Computed values

compound  system  theory  remark  ²⁷Al Fermi contact coupling A_iso [MHz]  ²⁷Al dipolar hyperfine coupling b (A∥ = a_iso + 2b) [MHz]
wurtzite AlN  Au at the Al position, charge -1, spin 1/2, about C3v symmetry, nucleus: Al with 4 N at 1.86 to 1.91 Å, 3.11 Å from the atom with the most spin, mean of 3 alike  HSE06 hybrid DFT  the isotropic part lacks core polarization  -12.2  -0.39